We ran rev-vdW-DF2 on CH3OH adsorbed on Ru(0001) precovered with 3.1 Me-amd per nm² (1.59 nm² cell, Me-amd: N,N'-dimethylacetamidinate) (remark: this method missed its lab check on clean surfaces; the clean surface's cell may differ in width; it binds differently on the clean surface) and found that its ΔΔE_ads vs. clean surface (positive = weaker binding) is 0.47 eV.